Q: What does r2SCAN+rVV10 give for the reaction S-S + H2O → S-OH + H-S of one molecule with one S-S bond in GeS2 (amorphous) (at one 2.05 Å bond picked for a low product, with the attacked S bonded to 2 S, and the leaving S to 1 S and 1 Ge at an angle of 98° to the bond, with the molecule beside it, before it reacts) (remark: a learned potential made the glass)?
A: The Bader charge of the attacked S is 0.02 e, the Bader charge of the leaving S is -0.34 e, the Bader charge of the molecule's O is -1.26 e and the Bader charge of the transferred H is 0.62 e.